Within HISS+SOC, the HfNbN₂(010) surface [Pbcm] (10.5 Å thick film) is found to have a vacuum work function of 3.5 eV.

The (100) surface of Hf6CN5 [C2/m] (6.8 Å film) was studied in r²SCAN (remark: doubtful), where its vacuum work function equals 2.0 eV.

the Ti₂MoGe₆(001) surface [C222] (13.4 Å thick film) was studied in GGA-PBEsol, where its vacuum work function equals 4.0 eV.

Within r2SCAN+SOC, the PtPd₆Au₂(001) surface [C2/m] (15.8 Å thick film) is found to have a vacuum work function of 5.2 eV.

the Au₂Ag₈In(001) surface [C2/m] (12.5 Å thick film) was studied in HSE, where its vacuum work function equals 4.1 eV.

Within HSE, the MnCo₂Ga₈(110) surface [Cmmm] (6.4 Å thick film) (remark: doubtful) is found to have a vacuum work function of 4.0 eV.

A (111) film of AuGa2 (about 10 Å thick, with In for the outermost Ga) was studied in DFT-LDA, where its vacuum work function equals 4.3 eV.

Within HSE, a (0001) surface slab of ordered GaP₀.₅As₀.₅ (≈13 Å thick, Ga → In substitution at the outermost Ga sites) (remark: doubtful: this k-mesh is coarse for a metal) is found to have a vacuum work function of 4.6 eV.

The (11-20) surface of CoNiCuAl2 [P3m1] (7.8 Å film) was studied in GGA-PBEsol, where its vacuum work function equals 4.7 eV.

A nanosheet of FeRhSe₂ [P4̄m2] (number of layers: 2) was studied in rev-vdW-DF2, where its vacuum work function equals 4.1 eV.

the Hf₂NbVN₄(010) surface [Cm] (4.7 Å thick film) was studied in GGA-PBEsol, where its vacuum work function equals 3.7 eV.

the V₄Cr₃(010) surface [Cm] (5.8 Å thick film) was studied in HSE, where its vacuum work function equals 3.9 eV.